DFT results

copper scandium oxide CuScO₃ (space group P6₃/mmc, No. 194) | r2SCAN+U | density 4.84 g/cm3 | electronic density of states at the Fermi level N(E_F) 0.124 per eV per atom
Ga₂Ge₂O₇ (space group C2/c, No. 15) | a search for surface states (r2SCAN) (remark: may differ on a face or cut of like energy) | calculated part of the energy gap E_g taken up by surface states 0.37 eV | calculated energy by which filled surface states extend into the bandgap 0.27 eV | calculated intrusion of empty surface bands into the bulk gap 0.10 eV
MnFeMoSb₂(PO₄)₆ (space group R3, No. 146), element: Mo | PBEsol+U+V (U and V by linear response) | maximum local magnetic moment (PBEsol+U+V) 4.38 Bohr magnetons
titanium oxide Ti₃O₄ (space group I4/mmm, No. 139) | r2SCAN | E_form -3.0 eV/atom
Pd₂In₃Sn intermetallic (space group Pn3̄m, No. 224), (1 1 1) face, slab: large | RPBE (remark: relaxed again to a volume 8% larger than its try's) | E_ads(C) from RPBE 4.48 eV | CH₃ adsorption energy using the revised PBE functional of Hammer, Hansen and Nørskov 0.85 eV | E_ads(C) − E_ads(CH₃) (RPBE) 3.63 eV
beryllium tungsten oxide BeWO₄ (space group P6₄22, No. 181) | HSE06 | calculated energy band gap 6.4 eV
Cu₂HgGeTeS₃ (space group Cm, No. 8) | HSE06 with spin-orbit coupling where it matters, averaged at 300 K, over all directions | average hole effective mass (HSE06) 0.68 m_e
α-Fe₆Ga₅, (0 2 1) face | r2SCAN | WF 4.5 eV